[r2SCAN] fergusonite GdNbO4: occupation n_2p per O atom = 4.8, VBM-referenced center of mass of the occupied O 2p partial DOS = -2.08 eV
[r2SCAN] Rh2AuSn4 (R-3m, no. 166): occupation n_5p per Sn atom = 2.5, mean energy of the filled tin 5p states measured from the Fermi level = -3.49 eV
[r2SCAN] Ba3Zn4Ge4 (Immm, no. 71): occupation n_4p per Ge atom = 4.0, mean energy of the filled germanium 4p states measured from the Fermi level = -2.28 eV
[r2SCAN] Y2MgNi4Sn3 (P-4m2, no. 115): occupation n_5p per Sn atom = 3.3, mean energy of the filled tin 5p states measured from the Fermi level = -3.04 eV
[r2SCAN] Pd6AuBi (Fm-3m, no. 225): occupation n_4d per Pd atom = 9.4, mean energy of the filled palladium 4d states measured from the Fermi level = -2.41 eV, occupation n_5d per Au atom = 9.7, mean energy of the filled gold 5d states measured from the Fermi level = -4.04 eV, occupation n_6s per Bi atom = 1.7, mean energy of the filled bismuth 6s states measured from the Fermi level = -11.43 eV
[r2SCAN+rVV10] C13H17BrN2O (P2_1, no. 4): occupation n_2p per N atom = 3.7, VBM-referenced center of mass of the occupied N 2p partial DOS = -5.99 eV, occupation n_4p per Br atom = 5.7, VBM-referenced center of mass of the occupied Br 4p partial DOS = -0.46 eV
[r2SCAN] YZrIr2Ga4 (Amm2, no. 38): occupation n_4d per Y atom = 2.1, mean energy of the filled yttrium 4d states measured from the Fermi level = -2.82 eV, occupation n_4d per Zr atom = 2.9, mean energy of the filled zirconium 4d states measured from the Fermi level = -2.22 eV, occupation n_5d per Ir atom = 8.0, mean energy of the filled iridium 5d states measured from the Fermi level = -2.74 eV
[r2SCAN+rVV10] Rb2KAs2Cl9 (P321, no. 150): occupation n_4p per Rb atom = 6.0, VBM-referenced center of mass of the occupied Rb 4p partial DOS = -9.85 eV, occupation n_3p per K atom = 6.0, VBM-referenced center of mass of the occupied K 3p partial DOS = -12.93 eV, occupation n_4s per As atom = 1.9, VBM-referenced center of mass of the occupied As 4s partial DOS = -9.60 eV
[r2SCAN] NaBi3O4Cl2 (Amm2, no. 38): occupation n_6s per Bi atom = 1.7, VBM-referenced center of mass of the occupied Bi 6s partial DOS = -8.02 eV, occupation n_6p per Bi atom = 1.4, VBM-referenced center of mass of the occupied Bi 6p partial DOS = -3.07 eV, occupation n_2p per O atom = 5.0, VBM-referenced center of mass of the occupied O 2p partial DOS = -2.17 eV
[r2SCAN] Sr3MgRh2O9 (P-3m1, no. 164): occupation n_4d per Rh atom = 6.7, mean energy of the filled rhodium 4d states measured from the Fermi level = -4.76 eV, occupation n_2p per O atom = 5.1, mean energy of the filled oxygen 2p states measured from the Fermi level = -3.12 eV
[r2SCAN] Y3Ge2S (Immm, no. 71): occupation n_4d per Y atom = 2.0, mean energy of the filled yttrium 4d states measured from the Fermi level = -2.23 eV, occupation n_4s per Ge atom = 1.4, mean energy of the filled germanium 4s states measured from the Fermi level = -7.68 eV, occupation n_4p per Ge atom = 3.1, mean energy of the filled germanium 4p states measured from the Fermi level = -1.26 eV
[r2SCAN+rVV10] Np(HF2)F4 (C2/m): occupation n_2p per F atom = 5.3, VBM-referenced center of mass of the occupied F 2p partial DOS = -3.96 eV